Calculated properties

thermal Ir ALD on Ir(111) with CpIr(C2H4)2 as the precursor, O$_3$ as the first co-reactant and H$_2$ as the second, doses: 10 Pa for 2 s then 100 Pa for 10 s then 100 Pa for 10 s, with 5 s purges by a mean-field microkinetic model on r²SCAN+rVV10//rev-vdW-DF2 (worse than guessing on published processes) (remark: this model missed its lab check; the model has no sink for the precursor's carbon, so any that stays limits growth; self-limited growth) -> net Ir growth per cycle (200 °C) 0.69 atoms/nm², net Ir growth per cycle (300 °C) 1.9 atoms/nm², net Ir growth per cycle (400 °C) 2.1 atoms/nm²